Calculated properties

| formula | case | theory | remark | initial-state chemical shift of the In 1s binding energy from its mean in the defect-free film [eV] | initial-state ΔBE(In 1s) vs. the same atom without the defect [eV] |
|---|---|---|---|---|---|
| low-density a-InGaZnO₄ (ρ = 4.75 g/cm³) | In atom (bonded to 5 O; 3.47 Å from the defect) at an O vacancy holding one H (charge -1; as H on metal; the missing O was bonded to 3 In; nearest metals In at 2.0 Å, In at 2.6 Å, In at 2.9 Å, Zn at 3.1 Å and In at 3.6 Å) | r²SCAN | not checked against measurements; a learned potential made the glass; metals trap two of the electrons, and in HSE06 such forms are almost never as stable as charge +1; without the cell's charged background, about 0.2 eV higher per unit of positive charge; with the core hole its sign may differ | 0.15 | 0.23 |